monoclinic PbCd₃S₄ (lead cadmium sulfide) in Pm / GGA-PBEsol / theoretical largest gap near EF: 0.896 eV / theoretical energy separation between the highest filled and lowest empty states: 0.896 eV
orthorhombic ordered In₀.₄Ga₀.₆As₀.₈Sb₀.₂ in Imm2 / PET-OMat-S+D3(BJ) (machine-learned potential) / GH: 30.58 GPa / E_Hill: 77.95 GPa / Poisson's ratio (Voigt–Reuss–Hill average): 0.275 / Vickers hardness (empirical model): 4.618 GPa / longitudinal sound speed in the polycrystalline material: 4.254 km/s / transverse elastic wave velocity in the polycrystal: 2.372 km/s
tetragonal SrMg₄Ag₂ intermetallic in P4₂/mnm / HSE / density of states within about 0.4 eV of the Fermi energy: 0.346 states/eV per atom
tetragonal HfNbAu intermetallic in P4/nmm, (100) facet, 3.4 Å thin film / r²SCAN / density of states within about 0.2 eV of the Fermi energy: 0.866 states/eV per atom
monoclinic ordered PbS₀.₄Se₀.₂Te₀.₄ in C2, Br(S) defect (site 1 of 2), 1 out of 6 / PET-OMAD-S (machine-learned potential) / ΔE_sub: -0.36 eV
cubic MgYCu₄ intermetallic in F4̄3m, Au(Cu) defect, 1 out of 16 / GGA-PBEsol / density of states within about 0.4 eV of the Fermi energy: 0.459 states/eV per atom
rutile germanium(IV) oxide, Ta(Ge) defect, 1 out of 8 / HSE (remark: doubtful: it includes the strain energy of another functional's geometry) / ΔE_sub: -2.09 eV
trigonal In₃PSb₂ (112̄0) in P3̄m1, 8.0 Å thin film / HISS / density of states within about 0.2 eV of the Fermi energy: 0.395 states/eV per atom
orthorhombic Y₂ZrCo₂ intermetallic in Immm, (100) facet, 3.8 Å thin film / HSE / E_vac − EF: 2.87 eV
tetragonal Ru₂CoNi₂Al₅ intermetallic in P4mm, (110) facet, 8.3 Å thin film / r²SCAN / theoretical energy band gap: 0.00 eV
LaYbS3 in Cmcm / GGA-PBEsol / hole eff. mass (directional harmonic avg.): 0.535 m0 / GH: 38.52 GPa / E_Hill: 99.92 GPa / Poisson's ratio (Voigt–Reuss–Hill average): 0.297 / longitudinal sound speed in the polycrystalline material: 4.743 km/s / transverse elastic wave velocity in the polycrystal: 2.549 km/s
Ni6Zn2Ge in P-62m / r²SCAN / a-axis length: 6.775 Å / c: 2.571 Å / density: 9.027 g cm⁻³ / mean nearest-neighbour (NN) spacing: 2.417 Å / shortest interatomic distance: 2.378 Å
Sc3Ir2Cu in Cmmm, (100) surface, 6.8 Å film / r²SCAN / mean nearest-neighbour (NN) spacing: 2.696 Å / extent of the slab's atomic coordinates along the surface normal: 4.947 Å / shortest interatomic distance: 2.657 Å
tetragonal NbCoAl₅ intermetallic in P4/mmm, Ir(Co) defect, 1 out of 4 / r²SCAN / density of states within about 0.4 eV of the Fermi energy: 0.442 states/eV per atom
rhombohedral B₂PSb in R3m, v(Sb)⁰ defect (site 1 of 2), 32-atom supercell, elemental reference states / HSE (remark: doubtful: it includes the strain energy of another functional's geometry) / formation energy E_f: 4.56 eV
monoclinic AgP₃O₈ (110) in C2/m, 8.2 Å thin film / LDA (remark: doubtful: it includes the strain energy of another functional's geometry) / specific surface energy: 0.51 J/m^2